Simulation summary

Q: What does rVV10 give for CuF6O2 (space group P-1) (at 1 GPa)?
A: The net magnetic moment is 0.11 μB/atom.

Task: estimate the PBEsol+SOC result for As4Ba2Co3Ir (space group C222).
Answer: net magnetic moment 0.15 μB/atom

Q: What does PBEsol give for CoMnZn4 (space group P4/mmm)?
A: The net magnetic moment is 0.42 μB/atom.

Task: estimate the PBEsol result for Au3MgTi2 (space group P4/mmm) (remark: doubtful).
Answer: net magnetic moment 0.21 μB/atom